Simulation summary

## Fm-3m Cs2ZrCl6(111) on P63/mmc Li3P(0001)
r²SCAN+rVV10 with HSE06 band edges results
barrier height for holes going from Cs₂ZrCl₆ to Li₃P: -4.18 eV
barrier height for electrons going from Li₃P to Cs₂ZrCl₆: -0.543 eV

## AlInAs₂(001) [P-4m2] [zincblende (100)]/Ga₂O₃(100) [C2/m]
r²SCAN+rVV10 with HSE06 band edges results
barrier height for holes going from AlInAs₂ to Ga₂O₃: 3.27 eV
barrier height for electrons going from Ga₂O₃ to AlInAs₂: 0.504 eV